Computed values

With HSE06, we obtain for K8SrCaW4ReO20(AsO4) (space group P1, no. 1) a calculated minimum direct band gap of 3.99 eV, a density of 3.89 g/cm^3 and a decomposition energy ΔEd (compound minus competing phases) of 22 meV atom⁻¹.
With r2SCAN+U, we obtain for Li3Mg2Mo3O8 (space group I2_13, no. 199) a compression modulus of 135 GPa.